{"compound": "ZnO", "system": "gap: name QSGW with the vertex gap 4.046 direct_gap 4.046, wavelength: 222", "observed": "refractive index = 2 (zincite)", "method": "Independent particles on r2SCAN's bands", "photon energy at which the absorption coefficient reaches 1 μm⁻¹ [eV]": 4.05, "static refractive index in the independent-particle approximation": 1.83}